When HgAg<sub>4</sub>As<sub>2</sub> (space group R-3m, rhombohedral) is calculated with PET-OMat-S (machine-learned potential), the average volume per atom is 20 Å3/atom. We ran PBEsol on Ti4RuAlC2 (space group P-6m2) and found that its formation energy is -0.7 eV/atom.